Simulation summary

Compound; Space group; System; Theory; Remark; Result
ordered Mg0.125Cd0.375Zn0.5O; P3m1; +2% biaxial strain in the (0001) plane; DFT-PBEsol; -; volume per atom 13.6 Å³ per atom
PtNiCu2; C2/m; -; DFT-PBEsol; -; "electronic DOS in a window of about ±0.2 eV centered on the Fermi energy 0.607 states/eV per atom; mean carrier speed at the Fermi energy 4.571 10⁵ m/s; free-carrier plasma energy averaged over all directions 5.829 eV; directionally averaged resistivity–mean free path product 8.255 10⁻¹⁶ Ω m²"
Ga2BAs2Sb; Cm; -; PET-OMat-S (machine-learned potential); -; "G_Hill 40.64 GPa; VRH Young's modulus 101.7 GPa"
GaAlP2; Pmn21; -; PET-MAD-S 1.6 (machine-learned potential); -; volume per atom 20.4 Å³ per atom
CsHgSb; P63/mmc; -; SevenNet-l3i5+D3(BJ) (machine-learned potential); -; frequency of the lowest Γ-point optical mode (negative values denote imaginary frequencies) 23.77 cm-1
NbRh; P4/mmm; -; DFT (r2SCAN); -; ΔE_f -0.46 eV atom⁻¹
HfTaTi2O8; Pmmm; +1% biaxial strain in the (001) plane; DFT (r2SCAN); -; volume per atom 11.6 Å³ per atom
ordered Sn0.5Ge0.5O2; Pnc2; -; DFT (r2SCAN); -; "lattice constant a 5.007 Å; unit cell dimension b 4.558 Å; lattice constant c 5.541 Å; density 6.705 g/cm^3; average distance from each atom to its closest neighbor 1.894 Å; shortest bond length from O to its first coordination sphere 1.858 Å"
defect pyrochlore silver tantalate; -; -1.2% biaxial strain in the (110) plane; DFT-PBE; -; average electron effective mass 0.42 m_0
CaCu2O2; I41/amd; -; SevenNet-l3i5 (machine-learned potential); -; volume per atom 13.5 Å³ per atom
merenskyite (palladium ditelluride); -; -1% biaxial strain in the (0001) plane; PET-OMAD-S (machine-learned potential); without LO-TO splitting; highest phonon wavenumber at q = 0 (without LO–TO splitting) 183 cm-1
ordered Mg0.2Zn0.8Te; R3m; -; MACE-MPA-0+D3(BJ) (machine-learned potential); -; ΔE_f -0.46 eV atom⁻¹
BaMgAsCl; P4/nmm; -; DFT-PBEsol; -; ΔE_f -1.29 eV atom⁻¹
ordered In0.5Al0.5Bi; R-3m; -3% uniaxial strain along [0001]; DFT-PBE; -; "lattice constant a 4.323 Å; lattice constant c 21.63 Å; density 7.965 g/cm^3; average distance from each atom to its closest neighbor 3.020 Å; shortest bond length from Al to its first coordination sphere 2.957 Å; largest Al–ligand distance in the first coordination shell 2.957 Å"
Ti3Se4; C2/m; -; DFT (r2SCAN); -; "shortest bond length from Ti to its first coordination sphere 2.547 Å; largest Ti–ligand distance in the first coordination shell 2.733 Å"
PtNiGeSi; Pm; -2.4% biaxial strain in the (001) plane; DFT-PBE; -; "largest Pt–ligand distance in the first coordination shell 3.010 Å; strain perpendicular to the (001) plane 2.735 %"
VSi2; I4/mmm; on the lattice of WSi2; DFT (r2SCAN); -; "electronic DOS in a window of about ±0.2 eV centered on the Fermi energy 0.416 states/eV per atom; mean carrier speed at the Fermi energy 5.157 10⁵ m/s"
Sr2HfSnO6; Fm-3m; -; DFT (r2SCAN); -; "density 6.911 g/cm^3; average distance from each atom to its closest neighbor 2.208 Å; lattice constant a 8.175 Å; average nearest-neighbor distance at the 6-coordinate Sn site 2.035 Å"
ordered Sc0.8In0.2N; C2/m; -; DFT-PBE; -; calculated band gap E_g 0.75 eV
CdBe4S3Se2; R3m; -; r2SCAN+rVV10; -; ΔE_f -1.00 eV atom⁻¹
ordered CdSn0.5Ge0.5O3; R3; on the lattice of Cu2SnGeO6; AM05+U; -; calculated band gap E_g 1.71 eV
ZrSnO4; P-3m1; -; GW (G0W0 from PBE); -; calculated band gap E_g 3.58 eV
BaNb3O6; R3m; +0.5% uniaxial strain along [0001]; DFT-PBEsol; -; average transverse strain -0.051 %
TaW; Cmmm; +3% uniaxial strain along [010], other dimensions held; PW91; -; calculated band gap E_g 0.00 eV